- gold [Fm-3m], freestanding (111) thin film (t = 1.19 nm), 5 layers of atoms, upper face decorated with ordered oxygen adatoms (6.8 nm⁻²), J ∥ [1-21], T = 300 K: r2SCAN meta-GGA (remark: not checked against measurements; partly reconstructed from the ideal cut; the adsorbed layer is unstable against desorbing as molecules) conductance per unit width in the ballistic limit 9.55 G₀/nm, ballistic conductance normalised to cross-sectional area 0.621 ×10¹⁵ S/m², Sharvin conductance per unit area relative to the bulk value 0.717, CRTA conductivity divided by the bulk value at identical τ 0.564, ballistic conductance relative to the clean film along the same crystal direction 0.720